Calculated properties

At the DFT (r2SCAN) level, Rh4Mg4Y3 (Immm) shows a spectral width of the indefinite-permittivity range of 0.00 eV and an average interband dielectric loss factor ε″ over the 800–2500 nm band of 44.